At the r2SCAN with hybrid band edges level, the GaN/B0.9Y0.1O0.91N0.39 interface (remark: a learned potential made the glass) shows a band offset VBM(GaN) − VBM(B0.9Y0.1O0.91N0.39) of 0.292 eV. At the r2SCAN with hybrid band edges level, the 4H-SiC/Ta0.7Ca0.3O2.05 interface (remark: a learned potential made the glass) shows a band offset VBM(4H-SiC) − VBM(Ta0.7Ca0.3O2.05) of 2.495 eV. At the r2SCAN with HSE06 band edges level, crystalline Mo3Ru on Al2O3, with 7 interfacial O atoms per nm² (remark: a learned potential made the glass; doubtful) shows a p-SBH of 3.549 eV. At the r2SCAN with HSE06 band edges level, crystalline TaC on HfO2, with 4.5 interfacial O atoms per nm² (remark: a learned potential made the glass; doubtful) shows a p-SBH of 2.528 eV.